Calculated properties

| formula | symmetry | method | remark | theoretical lowest direct band-to-band transition energy minus band gap in DD-RSH-CAM [eV] |
|---|---|---|---|---|
| tetragonal BaZnPF | P4/nmm, #129 | DD-RSH-CAM with spin-orbit coupling | - | 0.00 |
| Gd2S3-type Sc2O3 | Pnma | DD-RSH-CAM | - | 0.00 |
| tetragonal AsI7 | P-421m, #113 | DD-RSH-CAM with spin-orbit coupling | - | 0.00 |
| monoclinic Cu2Al2SeS3 | C2, #5 | DD-RSH-CAM with spin-orbit coupling | - | 0.00 |
| monoclinic P4Se5 | P21, #4 | DD-RSH-CAM with spin-orbit coupling | - | 0.03 |
| wolframite-type magnesium wolframate | - | DD-RSH-CAM with spin-orbit coupling | - | 0.09 |
| monoclinic Cu2Al2Se3S | C2, #5 | DD-RSH-CAM with spin-orbit coupling | - | 0.00 |
| chalcopyrite zinc germanium diarsenide | I-42d, #122 | DD-RSH-CAM with spin-orbit coupling | - | 0.00 |
| orthorhombic Ti2Sn3O10 | Cmm2, #35 | DD-RSH-CAM with spin-orbit coupling | - | 0.00 |
| tetragonal Na2HgSiTe4 | I-4, #82 | DD-RSH-CAM with spin-orbit coupling | - | 0.00 |
| trigonal GeSiO4 | P3121, #152 | DD-RSH-CAM with spin-orbit coupling | - | 0.12 |
| cubic MgPdF6 | Fm-3m, #225 | DD-RSH-CAM with spin-orbit coupling | - | 0.00 |
| zinc metagermanate ilmenite | - | DD-RSH-CAM with spin-orbit coupling | - | 0.21 |
| orthorhombic Ba2La2Se5 | Cmce, #64 | DD-RSH-CAM with spin-orbit coupling | - | 0.03 |
| monoclinic Ca2Ge3O8 | C2/m, #12 | DD-RSH-CAM with spin-orbit coupling | - | 0.31 |
| triclinic Ga2Si4O11 | P-1, #2 | DD-RSH-CAM with spin-orbit coupling | - | 0.00 |
| triclinic Bi4O7 | P-1, #2 | DD-RSH-CAM with spin-orbit coupling | - | 0.08 |
| orthorhombic YSbSe3 | Pnma, #62 | DD-RSH-CAM with spin-orbit coupling | - | 0.00 |
| tetragonal GaAlP2 | P-4m2, #115 | DD-RSH-CAM with spin-orbit coupling | - | 0.05 |
| monoclinic CaBi2O4 | C2/m, #12 | DD-RSH-CAM with spin-orbit coupling | - | 0.33 |
| cubic Li3VS4 | P-43m, #215 | DD-RSH-CAM | - | 0.29 |
| tetragonal BaCu2O2 | I41/amd, #141 | DD-RSH-CAM with spin-orbit coupling | - | 0.00 |
| monoclinic RaSc2F8 | C2/m, #12 | DD-RSH-CAM with spin-orbit coupling | - | 0.00 |
| tetragonal Zn2SnSe4 | I-42m, #121 | DD-RSH-CAM with spin-orbit coupling | - | 0.00 |
| wurtzite gallium mononitride | - | DD-RSH-CAM with spin-orbit coupling | - | 0.00 |
| orthorhombic perovskite praseodymium orthogallate | - | DD-RSH-CAM | 4f levels left out | 0.07 |
| monoclinic SrAl4O7 (strontium dialuminate) | C2/c, #15 | DD-RSH-CAM with spin-orbit coupling | - | 0.00 |
| tetragonal SrInAlTe4 | P4/nbm, #125 | DD-RSH-CAM with spin-orbit coupling | - | 0.18 |
| orthorhombic KLaNb2O7 | Amm2, #38 | DD-RSH-CAM with spin-orbit coupling | - | 0.22 |
| scheelite-type sodium rhenate(VII) | - | DD-RSH-CAM with spin-orbit coupling | - | 0.00 |
| KAsO3 | P-1 | DD-RSH-CAM with spin-orbit coupling | - | 0.00 |
| tetragonal PbC4O4 (lead(II) squarate) | I4/mcm, #140 | DD-RSH-CAM with spin-orbit coupling | - | 0.25 |